Computed values

Q: What does r2SCAN+U give for rhombohedral Ni$_{3}$Fe$_{6}$TeO$_{15}$ (R32)?
A: The volume is 10.3 Å³/atom.

Task: estimate the r2SCAN+rVV10 result for NiSi2Se5F (P-1).
Answer: density ρ 4.25 g/cc, energy relative to competing phases 107 meV per atom, cohesive energy 3.98 eV atom⁻¹ and N(E$_{F}$) 0.25 per eV per atom

Q: What does the RPA on the volume (on r2SCAN's orbitals) give for Pd7H5 (Immm)?
A: The RPA equilibrium volume is 9.61 Å³/atom.

Task: estimate the r²SCAN result for hexagonal Ti$_{2}$CuBe$_{3}$ (P6$_{3}$/mmc).
Answer: magnetic moment 0.44 μB/atom
In the lab, TiBe1.5Cu0.5 (alloy, Fd-3m) shows a saturation moment per atom of 0.08 μB (from spontaneous magnetization).

Q: What does r2SCAN+rVV10 give for monoclinic FeTe$_{4}$ (C2/m)?
A: The magnetic moment is 0.40 μB/atom.

Q: What does r²SCAN give for monoclinic Sc$_{5}$C$_{2}$ (C2/m)?
A: The density ρ is 3.14 g/cc, the energy relative to competing phases is 19 meV per atom, the cohesive energy is 5.53 eV atom⁻¹ and the N(E$_{F}$) is 0.66 per eV per atom.

Task: estimate the r2SCAN+rVV10 result for rock-salt SnP (Fm-3m).
Answer: heat of formation -0.04 eV atom⁻¹

Q: What does r2SCAN+rVV10 give for trigonal CrNb$_{2}$Se$_{4}$ (P$\bar{3}$m1)?
A: The magnetic moment is 0.00 μB/atom.